{"compound": "Pb7Se6Te", "space_group": "#12", "system": "(001) surface plane, 9.6 Å film", "method": "DFT (LDA)", "remark": "doubtful: it includes the strain energy of another functional's geometry", "surface energy [J/m²]": 0.5}
{"compound": "ZnPd6W", "space_group": "#123", "system": "gold dopant on a palladium site (Au_Pd) (next to 8 Pd, 2 W and 2 Zn), 1 in 24", "method": "DFT (r2SCAN)", "lattice constant a [Å]": 3.888, "lattice constant c [Å]": 7.814, "mean distance from the doped site to its 12 nearest neighbours [Å]": 2.778, "change in volume per atom [%]": 0.543}
{"compound": "MoTa3S6Se2", "space_group": "#44", "system": "bismuth dopant on a tantalum site (Bi_Ta) (next to 4 S and 2 Se), 1 in 6", "method": "optB88-vdW", "remark": "doubtful: the cells may differ in a second way, such as a distortion that only some of them made, so their differences needn't come from the stated change", "density of states within about 0.4 eV of the Fermi level [states/eV per atom]": 0.512}
{"compound": "Ga5Al3Sb8", "space_group": "Amm2", "system": "neutral Ga-on-Sb antisite (site 3 of 5), 32-atom cell", "method": "MS1", "calculated widest gap near the Fermi level [eV]": 0.444, "calculated gap between filled and empty levels [eV]": 0.000}
{"compound": "Ga4CaO7", "space_group": "#15", "system": "titanium dopant on a gallium site (Ti_Ga) (site 2 of 2), 1 in 8", "method": "r2SCAN+D3(BJ)", "net spin moment of the cell [μB]": 0.944, "largest spin moment on one atom [μB]": 0.576}
{"compound": "KHI2", "space_group": "#140", "system": "(100) surface plane, 3.9 Å film", "method": "HSE12s", "electron affinity [eV]": 2.0}
{"compound": "MoFr2OCl5", "space_group": "#107", "method": "DFT-PBEsol", "volume [Å³ per atom]": 30}
{"compound": "Pd2Y3", "space_group": "#127", "system": "neutral palladium-on-yttrium antisite defect (Pd_Y) (4-fold site), 30-atom cell", "method": "DFT-PBEsol", "density of states within about 0.4 eV of the Fermi level [states/eV per atom]": 0.930}
{"compound": "Ga2Te5", "space_group": "#36", "method": "DFT (LDA)", "remark": "doubtful: it includes the strain energy of another functional's geometry", "formation energy [eV per atom]": -0.2}
{"compound": "La6ZnIn5", "space_group": "Cmmm", "method": "PET-OMat-S (machine-learned potential)", "bulk modulus [GPa]": 45}
{"compound": "In6Zr5Hf", "space_group": "#71", "system": "scandium dopant on a zirconium site (Sc_Zr) (site 3 of 3), 1 in 15", "method": "hybrid DFT (HSE06)", "remark": "doubtful: it includes the strain energy of another functional's geometry", "substitution energy [eV]": 0.0}
{"compound": "Ga7P3As4", "space_group": "#146", "system": "bismuth dopant on an arsenic site (Bi_As) (site 2 of 2), 1 in 8", "method": "DD-RSH-CAM", "calculated widest gap near the Fermi level [eV]": 1.582, "calculated gap between filled and empty levels [eV]": 1.582}